Simulation summary

rigid-ion Morse (force field) run on Sn₂SiGeO₈ in Immm, No. 71, -1.5% biaxial strain in the (001) plane finished: elastic strain energy = 10.21 meV per atom, direction-averaged in-plane stress σip (positive for tension) = -10.86 GPa
DFT (PBEsol) run on CuIr in P4/mmm, No. 123 (remark: without LO-TO splitting) finished: ω_max(Γ) = 254 1/cm